Simulation summary

gaseous VCl3(OSiMe3), name: trichloro(trimethylsiloxo)vanadium | ωB97X-D3(BJ) | largest Cl-V-O angle: 118 degrees